First-principles data

gas-phase dissociation GeHMeCl2 → GeHMeCl + Cl by ωB97M-V//ωB97X-D3(BJ) (remark: not checked against measurements) => bond strength (BDE, 0 K) 4.18 eV
V(SH)<sub>2</sub>(g) dissociating to V(SH)(g) and SH(g) by PBE0-D3(BJ)//ωB97X-D3(BJ) (remark: not checked against measurements) => bond strength (BDE, 0 K) 3.31 eV
the gas-phase dissociation GaH2Ph → GaHPh + H by ωB97M-V//ωB97X-D3(BJ) (remark: not checked against measurements) => bond strength (BDE, 0 K) 3.46 eV
gas-phase dissociation Rh(allyl)(CO)2 → Rh(allyl)(CO) + CO by ωB97M-V//ωB97X-D3(BJ) (remark: not checked against measurements) => bond strength (BDE, 0 K) 1.78 eV
gas-phase dissociation AlCpH2 → AlCpH + H by CCSD(T)//ωB97X-D3(BJ) (remark: not checked against measurements) => bond strength (BDE, 0 K) 3.36 eV
gas-phase dissociation Ir(MeCp)(cod) → Ir(cod) + MeCp, cod: 1,5-cyclooctadiene by r²SCAN-D4//ωB97X-D3(BJ) (remark: not checked against measurements) => bond strength (BDE, 0 K) 4.74 eV
gas-phase dissociation SiMe2(nPr) → SiMe(nPr) + CH3 by r²SCAN-D4//ωB97X-D3(BJ) (remark: not checked against measurements) => bond strength (BDE, 0 K) 2.78 eV
CH<sub>3</sub>CF<sub>2</sub>CH<sub>3</sub>(g) dissociating to CH<sub>3</sub>CF<sub>2</sub>(g) and CH<sub>3</sub>(g), parent molecule: 2,2-difluoropropane by CCSD(T)//ωB97X-D3(BJ) (remark: not checked against measurements) => bond strength (BDE, 0 K) 4.08 eV
gas-phase bond fission of CHFCl yielding CHF + Cl by CCSD(T)//ωB97X-D3(BJ) (remark: not checked against measurements) => bond strength (BDE, 0 K) 3.35 eV
gas-phase dissociation NbO(OMe)3 → Nb(OMe)3 + O by PBE0-D3(BJ)//ωB97X-D3(BJ) (remark: not checked against measurements) => bond strength (BDE, 0 K) 7.64 eV
the gas-phase dissociation GeFI → GeF + I by PBE0-D3(BJ)//ωB97X-D3(BJ) (remark: not checked against measurements) => bond strength (BDE, 0 K) 2.94 eV
gas-phase dissociation HfCl3(NHtBu) → HfCl3 + NHtBu by PBE0-D3(BJ)//ωB97X-D3(BJ) (remark: not checked against measurements) => bond strength (BDE, 0 K) 4.44 eV
the gas-phase dissociation MoCl5(OH) → MoCl5 + OH by PBE0-D3(BJ)//ωB97X-D3(BJ) (remark: not checked against measurements) => bond strength (BDE, 0 K) 1.86 eV
gas-phase bond fission of SiHCl yielding SiCl + H by PBE0-D3(BJ)//ωB97X-D3(BJ) (remark: not checked against measurements) => bond strength (BDE, 0 K) 2.94 eV
TaF(NH<sub>2</sub>)(g) dissociating to TaF(g) and NH<sub>2</sub>(g) by B2GP-PLYP-D3(BJ)//ωB97X-D3(BJ) (remark: not checked against measurements; a ground state's spin is unsure; spin-contaminated) => bond strength (BDE, 0 K) 4.56 eV
Si<sub>2</sub>H<sub>5</sub>Cl(g) dissociating to SiH<sub>2</sub>Cl(g) and SiH<sub>3</sub>(g), parent molecule: chlorodisilane by CCSD(T)//ωB97X-D3(BJ) (remark: not checked against measurements) => bond strength (BDE, 0 K) 3.24 eV
the gas-phase dissociation Te(OH)(OEt) → Te(OEt) + OH by CCSD(T)//ωB97X-D3(BJ) (remark: not checked against measurements) => bond strength (BDE, 0 K) 2.91 eV
the gas-phase dissociation SnH3(NHMe) → SnH3 + NHMe by PBE0-D3(BJ)//ωB97X-D3(BJ) (remark: not checked against measurements) => bond strength (BDE, 0 K) 2.67 eV
gas-phase dissociation InH2(NEt2) → InH2 + NEt2 by PBE0-D3(BJ)//ωB97X-D3(BJ) (remark: not checked against measurements) => bond strength (BDE, 0 K) 2.51 eV
gas-phase bond fission of Hf(O)H yielding HfO + H by r²SCAN-D4//ωB97X-D3(BJ) (remark: not checked against measurements) => bond strength (BDE, 0 K) 2.66 eV
the gas-phase dissociation CH2I → CHI + H by ωB97M-V//ωB97X-D3(BJ) (remark: not checked against measurements; a ground state's spin is unsure) => bond strength (BDE, 0 K) 4.42 eV
gas-phase dissociation ZnMe(NSi2H6) → Zn(NSi2H6) + CH3 by CCSD(T)//ωB97X-D3(BJ) (remark: not checked against measurements) => bond strength (BDE, 0 K) 3.33 eV
gas-phase bond fission of ReO<sub>3</sub>H yielding ReO<sub>2</sub>H + O by PBE0-D3(BJ)//ωB97X-D3(BJ) (remark: not checked against measurements; a ground state's spin is unsure) => bond strength (BDE, 0 K) 6.56 eV
gas-phase dissociation MoCp(OH) → MoCp + OH by r²SCAN-D4//ωB97X-D3(BJ) (remark: not checked against measurements) => bond strength (BDE, 0 K) 5.23 eV